{"compound": "Na2CdSnS4", "space_group": "I-4, no. 82", "method": "AMSET without the carriers' screening of phonons (r2SCAN's bands fitted to HSE06's, with spin-orbit coupling)", "POP share of the total electron scattering rate at 900 K (pure crystal) [%]": 89, "n-type power factor anisotropy at 900 K (AMSET, best-axis peak over worst-axis value at the same doping)": 1.1, "maximum n-type power factor along the best axis at 900 K (AMSET) [μW/(cm K²)]": 2.4, "electron conductivity σ_n at 900 K (10¹⁹ electrons/cm³, AMSET) [S/cm]": 17, "μ_n from AMSET at 900 K and 10¹⁹ electrons/cm³ [cm²/(V s)]": 11}
{"compound": "CdAlSbS", "space_group": "R3m, no. 160", "method": "AMSET without the carriers' screening of phonons (r2SCAN's bands fitted to HSE06's, with spin-orbit coupling)", "POP share of the total electron scattering rate at 900 K (pure crystal) [%]": 97, "n-type power factor anisotropy at 900 K (AMSET, best-axis peak over worst-axis value at the same doping)": 1.4, "maximum n-type power factor along the best axis at 900 K (AMSET) [μW/(cm K²)]": 8.9, "electron conductivity σ_n at 900 K (10¹⁹ electrons/cm³, AMSET) [S/cm]": 99, "μ_n from AMSET at 900 K and 10¹⁹ electrons/cm³ [cm²/(V s)]": 62}
{"compound": "ordered In1.5Ga0.5O3", "space_group": "R-3, no. 148", "method": "AMSET without the carriers' screening of phonons (r2SCAN's bands fitted to HSE06's, with spin-orbit coupling)", "POP share of the total electron scattering rate at 900 K (pure crystal) [%]": 99, "n-type power factor anisotropy at 900 K (AMSET, best-axis peak over worst-axis value at the same doping)": 1.1, "maximum n-type power factor along the best axis at 900 K (AMSET) [μW/(cm K²)]": 3.0, "electron conductivity σ_n at 900 K (10¹⁹ electrons/cm³, AMSET) [S/cm]": 38, "μ_n from AMSET at 900 K and 10¹⁹ electrons/cm³ [cm²/(V s)]": 23}
{"compound": "perovskite LaZrO2N", "method": "AMSET without the carriers' screening of phonons (r2SCAN's bands fitted to HSE06's, with spin-orbit coupling)", "POP share of the total electron scattering rate at 900 K (pure crystal) [%]": 99, "n-type power factor anisotropy at 900 K (AMSET, best-axis peak over worst-axis value at the same doping)": 2.7, "maximum n-type power factor along the best axis at 900 K (AMSET) [μW/(cm K²)]": 10.3, "electron conductivity σ_n at 900 K (10¹⁹ electrons/cm³, AMSET) [S/cm]": 10, "μ_n from AMSET at 900 K and 10¹⁹ electrons/cm³ [cm²/(V s)]": 6}
{"compound": "InGa7N8", "space_group": "Cm", "method": "AMSET without the carriers' screening of phonons (r2SCAN's bands fitted to HSE06's, with spin-orbit coupling)", "POP share of the total electron scattering rate at 900 K (pure crystal) [%]": 96, "n-type power factor anisotropy at 900 K (AMSET, best-axis peak over worst-axis value at the same doping)": 1.1, "maximum n-type power factor along the best axis at 900 K (AMSET) [μW/(cm K²)]": 5.4, "electron conductivity σ_n at 900 K (10¹⁹ electrons/cm³, AMSET) [S/cm]": 93, "μ_n from AMSET at 900 K and 10¹⁹ electrons/cm³ [cm²/(V s)]": 58}
{"compound": "spinel CdIn2O4", "space_group": "Fd-3m", "method": "AMSET without the carriers' screening of phonons (r2SCAN's bands fitted to HSE06's, with spin-orbit coupling)", "POP share of the total electron scattering rate at 900 K (pure crystal) [%]": 99, "n-type power factor anisotropy at 900 K (AMSET, best-axis peak over worst-axis value at the same doping)": 1.0, "maximum n-type power factor along the best axis at 900 K (AMSET) [μW/(cm K²)]": 3.2, "electron conductivity σ_n at 900 K (10¹⁹ electrons/cm³, AMSET) [S/cm]": 39, "μ_n from AMSET at 900 K and 10¹⁹ electrons/cm³ [cm²/(V s)]": 25}
{"compound": "monoclinic ZrO2", "space_group": "P2_1/c, no. 14", "method": "AMSET without the carriers' screening of phonons (r2SCAN's bands fitted to HSE06's, with spin-orbit coupling)", "POP share of the total electron scattering rate at 900 K (pure crystal) [%]": 98, "n-type power factor anisotropy at 900 K (AMSET, best-axis peak over worst-axis value at the same doping)": 2.4, "maximum n-type power factor along the best axis at 900 K (AMSET) [μW/(cm K²)]": 6.1, "electron conductivity σ_n at 900 K (10¹⁹ electrons/cm³, AMSET) [S/cm]": 2, "μ_n from AMSET at 900 K and 10¹⁹ electrons/cm³ [cm²/(V s)]": 1}
{"compound": "BaLaGa3O7", "space_group": "Cmm2", "method": "AMSET without the carriers' screening of phonons (r2SCAN's bands fitted to HSE06's, with spin-orbit coupling)", "POP share of the total electron scattering rate at 900 K (pure crystal) [%]": 99, "n-type power factor anisotropy at 900 K (AMSET, best-axis peak over worst-axis value at the same doping)": 1.2, "maximum n-type power factor along the best axis at 900 K (AMSET) [μW/(cm K²)]": 2.1, "electron conductivity σ_n at 900 K (10¹⁹ electrons/cm³, AMSET) [S/cm]": 10, "μ_n from AMSET at 900 K and 10¹⁹ electrons/cm³ [cm²/(V s)]": 7}
{"compound": "B1 SrTe", "method": "AMSET without the carriers' screening of phonons (r2SCAN's bands fitted to HSE06's, with spin-orbit coupling)", "POP share of the total electron scattering rate at 900 K (pure crystal) [%]": 96, "n-type power factor anisotropy at 900 K (AMSET, best-axis peak over worst-axis value at the same doping)": 1.0, "maximum n-type power factor along the best axis at 900 K (AMSET) [μW/(cm K²)]": 13.3, "electron conductivity σ_n at 900 K (10¹⁹ electrons/cm³, AMSET) [S/cm]": 19, "μ_n from AMSET at 900 K and 10¹⁹ electrons/cm³ [cm²/(V s)]": 12}
{"compound": "CuZn2GaS4", "space_group": "I-42m", "method": "AMSET without the carriers' screening of phonons (r2SCAN's bands fitted to HSE06's, with spin-orbit coupling)", "POP share of the total electron scattering rate at 900 K (pure crystal) [%]": 93, "n-type power factor anisotropy at 900 K (AMSET, best-axis peak over worst-axis value at the same doping)": 1.0, "maximum n-type power factor along the best axis at 900 K (AMSET) [μW/(cm K²)]": 5.4, "electron conductivity σ_n at 900 K (10¹⁹ electrons/cm³, AMSET) [S/cm]": 76, "μ_n from AMSET at 900 K and 10¹⁹ electrons/cm³ [cm²/(V s)]": 48}
{"compound": "ScVO2(TeO3)2", "space_group": "P21/c", "method": "AMSET without the carriers' screening of phonons (r2SCAN's bands fitted to HSE06's, with spin-orbit coupling)", "POP share of the total electron scattering rate at 900 K (pure crystal) [%]": 95, "n-type power factor anisotropy at 900 K (AMSET, best-axis peak over worst-axis value at the same doping)": 10.2, "maximum n-type power factor along the best axis at 900 K (AMSET) [μW/(cm K²)]": 0.3, "electron conductivity σ_n at 900 K (10¹⁹ electrons/cm³, AMSET) [S/cm]": 0.00, "μ_n from AMSET at 900 K and 10¹⁹ electrons/cm³ [cm²/(V s)]": 0.0}
{"compound": "Sc2UO6", "space_group": "P42/mnm", "method": "AMSET without the carriers' screening of phonons (r2SCAN's bands fitted to HSE06's, with spin-orbit coupling)", "POP share of the total electron scattering rate at 900 K (pure crystal) [%]": 89, "n-type power factor anisotropy at 900 K (AMSET, best-axis peak over worst-axis value at the same doping)": 1.7, "maximum n-type power factor along the best axis at 900 K (AMSET) [μW/(cm K²)]": 0.1, "electron conductivity σ_n at 900 K (10¹⁹ electrons/cm³, AMSET) [S/cm]": 0.00, "μ_n from AMSET at 900 K and 10¹⁹ electrons/cm³ [cm²/(V s)]": 0.0}
{"compound": "ordered BeTe0.75Se0.25", "space_group": "P-4m2, no. 115", "method": "AMSET without the carriers' screening of phonons (r2SCAN's bands fitted to HSE06's, with spin-orbit coupling)", "POP share of the total electron scattering rate at 900 K (pure crystal) [%]": 87, "n-type power factor anisotropy at 900 K (AMSET, best-axis peak over worst-axis value at the same doping)": 1.1, "maximum n-type power factor along the best axis at 900 K (AMSET) [μW/(cm K²)]": 28.2, "electron conductivity σ_n at 900 K (10¹⁹ electrons/cm³, AMSET) [S/cm]": 53, "μ_n from AMSET at 900 K and 10¹⁹ electrons/cm³ [cm²/(V s)]": 33}
{"compound": "CaInBr3", "space_group": "Cmcm, no. 63", "method": "AMSET without the carriers' screening of phonons (r2SCAN's bands fitted to HSE06's, with spin-orbit coupling)", "POP share of the total electron scattering rate at 900 K (pure crystal) [%]": 95, "n-type power factor anisotropy at 900 K (AMSET, best-axis peak over worst-axis value at the same doping)": 8.1, "maximum n-type power factor along the best axis at 900 K (AMSET) [μW/(cm K²)]": 6.7, "electron conductivity σ_n at 900 K (10¹⁹ electrons/cm³, AMSET) [S/cm]": 1, "μ_n from AMSET at 900 K and 10¹⁹ electrons/cm³ [cm²/(V s)]": 1}
{"compound": "MgIn2O4", "space_group": "Imma", "method": "AMSET without the carriers' screening of phonons (r2SCAN's bands fitted to HSE06's, with spin-orbit coupling)", "POP share of the total electron scattering rate at 900 K (pure crystal) [%]": 99, "n-type power factor anisotropy at 900 K (AMSET, best-axis peak over worst-axis value at the same doping)": 1.0, "maximum n-type power factor along the best axis at 900 K (AMSET) [μW/(cm K²)]": 2.8, "electron conductivity σ_n at 900 K (10¹⁹ electrons/cm³, AMSET) [S/cm]": 29, "μ_n from AMSET at 900 K and 10¹⁹ electrons/cm³ [cm²/(V s)]": 18}
{"compound": "Cd4TeSe3", "space_group": "Pmm2", "method": "AMSET without the carriers' screening of phonons (r2SCAN's bands fitted to HSE06's, with spin-orbit coupling)", "POP share of the total electron scattering rate at 900 K (pure crystal) [%]": 95, "n-type power factor anisotropy at 900 K (AMSET, best-axis peak over worst-axis value at the same doping)": 1.0, "maximum n-type power factor along the best axis at 900 K (AMSET) [μW/(cm K²)]": 4.4, "electron conductivity σ_n at 900 K (10¹⁹ electrons/cm³, AMSET) [S/cm]": 138, "μ_n from AMSET at 900 K and 10¹⁹ electrons/cm³ [cm²/(V s)]": 86}